Computed values

* Mg+Zr co-substituted AlN in the zinc blende structure (cation site fractions: Mg 12.5%, Zr 12.5%), stress-free, one quasi-random Al36Mg6Zr6N48 cell: DFT-LDA (remark: not checked against measurements) lattice constant a 4.454 Å
* (101)[010] symmetric tilt grain boundary in θ-CuAl2: DFT (PBEsol) (remark: not checked against measurements; a lower structure may exist; sensitive to the k-points) grain boundary energy 0.285 J/m²
* W(110) with 8.0 F per nm² on its terrace, etch step *WO2 + *F → WO2F(g) (the W is an adatom, and takes F from the terrace), 1.13 nm² cell: r2SCAN+rVV10 Bader charge of the reacting F atom at the transition state -0.72 e
* gaseous MoOCl2(OMe2), name: dichloro(dimethyl ether)oxomolybdenum: ωB97M-V//ωB97X-D3(BJ) (remark: not checked against measurements) adiabatic electron affinity (the anion is in loosely held pieces) 1.53 eV
* reaction NbF2Cl(g) + e⁻ → NbFCl⁻(g) + F(g): r2SCAN-D4//ωB97X-D3(BJ) (remark: not checked against measurements; a ground state's spin is unsure) thermochemical threshold energy at 0 K 5.12 eV
* HfZrO4 in P2_1, No. 4, germanium on the hafnium site, an ordered alloy: HSE06 hybrid DFT lowest stable charge -2 e
* regular Si-O bond near the interface of SiO2 on Si0.75Ge0.25(001) strained to Si, 0.6 Å into the Si0.75Ge0.25 from interface 1, total charge 0, reaction: Si-O + H2 → Si-H + H-O: RPBE (remark: one path at one site in one model; not checked against measurements) reverse barrier 0.52 eV
* 2H-MoTe2 (P63/mmc) with As on 2.08% of the Te sites (5.4×10²⁰ cm⁻³), bulk layered crystal, periodic array of neutral dopants, at the undoped r2SCAN+rVV10 lattice, no spin-orbit coupling: LAK on r2SCAN+rVV10 geometries (remark: not checked against measurements) shift on doping of the lowest level into which the valence band edge splits (minority spin) -0.300 eV, spectral weight of the lowest level into which the valence band edge splits (minority spin) 22 %, shift on doping of the second-lowest level into which the valence band edge splits (minority spin) 0.176 eV, spectral weight of the second-lowest level into which the valence band edge splits (minority spin) 77 %
* Al-terminated RuAl(100) slab with Sb substituted at one Al site 5.8 Å below the surface: RPBE on rescaled rev-vdW-DF2 geometries (remark: the same calculation in rev-vdW-DF2 missed its lab check on pure metals) substitution energy (Sb taken from gaseous SbH3 minus 3/2 H2, Al returned to solid Al) 0.08 eV
* sudburyite (PdSb), r2SCAN structure: r2SCAN + Boltzmann transport with a constant mean free path (remark: not checked against measurements) transverse orbital magnetoresistance Δρ/ρ (averaged over three axes, with field times mean free path at 100 T nm) 1.1 %, transverse orbital magnetoresistance Δρ/ρ (averaged over three axes, with field times mean free path at 1000 T nm) 31 %, longitudinal orbital magnetoresistance Δρ/ρ (averaged over three axes, with field times mean free path at 100 T nm) 0.65 %, longitudinal orbital magnetoresistance Δρ/ρ (averaged over three axes, with field times mean free path at 1000 T nm) 14 %
* TiC in Fm-3m, interstitial Mn: PBEsol on r2SCAN geometries magnetic moment of Mn 0.75 μB
* solid Sn(Me)3(OH), chain structure, space group P21, an ordered model of a disordered crystal: r2SCAN-D4//rev-vdW-DF2 (remark: the same calculation in rev-vdW-DF2 missed its lab check on differences between like compounds; melting and decomposition are ignored; this method overstates metal-organics' vapor pressures, on average over tenfold) log10 of the vapor pressure in Pa (0 °C) -1.0, log10 of the vapor pressure in Pa (25 °C) 0.4, log10 of the vapor pressure in Pa (50 °C) 1.6, log10 of the vapor pressure in Pa (100 °C) 3.6, sublimation temperature at a vapor pressure of 1 Torr 334 K
* cyclo[CH2CH2CHCHCH2CHCHCH]* + * → cyclo[CH2CHCHCH2CHCHCHCH]* + H* over Cu(111): optB88-vdW//rev-vdW-DF2 (remark: the same calculation in rev-vdW-DF2 missed its lab check) activation barrier from the adsorbed reactant 0.99 eV
* wurtzite AlN alloyed with Y at 16.7% of cation sites, where Y-containing and Y-free basal cation planes alternate, stress-free, Al40Y8N48 cell: r2SCAN+rVV10 volume per cation site 22.94 Å³, c/a ratio 1.583, mean internal parameter u 0.3846
* pristine Ru(0001), surface Ru atom (bonded to H and 9 Ru, and to S of the adsorbate; 0.1 Å above the adsorbate-free surface's top heavy atom) beside reacted HexSH (split into C6H13S (on Ru) and H (on Ru)), coverage 0.99 per nm²: r2SCAN ΔSCF on r2SCAN+rVV10 geometries (remark: its lab check passed, but had no case like this; other products may be lower) core-level Ru 3d5/2 binding energy (from the Fermi level, calibrated to one measured line) 279.77 eV, core-level Ru 3d5/2 binding-energy shift (relative to the substrate's own line) -0.23 eV, initial-state part of the Ru 3d5/2 shift (relative to the substrate's own line) -0.21 eV, final-state (screening) part of the Ru 3d5/2 shift (relative to the substrate's own line) -0.02 eV
* free-standing (111) slab of polar orthorhombic (Pca21) ZrO2 with 5 cation layers, polar axis c, with 1 × (3 O replaced by 2 N) on each face per 46 Å² cell: r2SCAN+rVV10 (remark: not checked against measurements; it may have no barrier to the lower form; only metastable) mean bond length of N bound to 4 cations (at the polarization's negative face) 2.13 Å, mean Bader charge of N bound to 4 cations (at the polarization's negative face) -1.67 e, mean bond length of O bound to 2 cations (at the polarization's negative face) 2.00 Å, mean Bader charge of O bound to 2 cations (at the polarization's negative face) -1.31 e, mean bond length of O bound to 3 cations (at the polarization's negative face) 2.20 Å, mean Bader charge of O bound to 3 cations (at the polarization's negative face) -1.34 e
* gaseous GaMe2(GeH3)⁺, doublet, cation of: (germyl)dimethylgallium: ωB97X-D3(BJ) Ga-C distance (center to ligand) 1.929 Å, Ga-Ge distance 2.757 Å, C-Ga-C angle 155 degrees, smallest C-Ga-Ge angle 102 degrees, largest C-Ga-Ge angle 103 degrees
* hafnon (HfSiO4), interstitial phosphorus: HSE06 hybrid DFT (remark: a lower state may be missing; a further charge may be stable; this method missed its lab check) highest stable charge 5 e
* Mo in Im-3m, (001) top surface, current along [100], single crystal with fully diffuse surfaces: r2SCAN + a Boltzmann size-effect model (remark: not checked against measurements) square-wire resistivity at 295 K (5 nm wide) 18.5 μΩ cm, square-wire resistivity at 295 K (10 nm wide) 12.1 μΩ cm, square-wire resistivity at 295 K (20 nm wide) 8.72 μΩ cm
* a-InGaZnO (In:Ga:Zn = 2:1:3), O atom (bonded to 3 In and 1 Ga; 3.55 Å from the defect) at an O vacancy holding two H (charge +2; as one H on metal and a hydroxyl; the missing O was bonded to 1 In and 2 Zn; nearest metals Zn at 1.9 Å, In at 2.2 Å, Zn at 2.4 Å, In at 3.1 Å and Zn at 3.6 Å): r2SCAN meta-GGA (remark: not checked against measurements; a learned potential made the glass; without the cell's charged background, about 0.2 eV higher per unit of positive charge; with the core hole its sign may differ) initial-state O 1s binding-energy shift (relative to its element's mean in the defect-free film) 0.52 eV, initial-state O 1s binding-energy shift (relative to the same atom without the defect) 0.22 eV
* HCHO adsorbed on Co/Si-terminated CoSi2(110): rev-vdW-DF2 (remark: this method missed its lab check) adsorption energy (negative if bound) -1.95 eV, formation energy (against CH4(g), H2O(g) and H2(g)) 0.39 eV
* gaseous CClI2, name: chlorodiiodomethyl radical: PBE0-D3(BJ)//ωB97X-D3(BJ) adiabatic ionization energy 7.64 eV
* the aqueous reaction HF + Si(OH)2(NHSiH3)2 → SiH3(NH2) + SiF(OH)2(NHSiH3), undissociated molecules at 1 mol/L in pure water, no explicit solvent: PBE0-D3(BJ)/SMD//B3LYP-D4 (remark: checked against only a few measurements; the continuum hydrates HF too weakly) Gibbs energy of reaction at 25 °C -67.1 kJ/mol
* gaseous Ni(O2CH)⁺, triplet, cation of: (formato)nickel: ωB97M-V//ωB97X-D3(BJ) (remark: the singlet is spin-contaminated, so the true gap may differ much) electronic energy of the singlet relative to the triplet 0.31 eV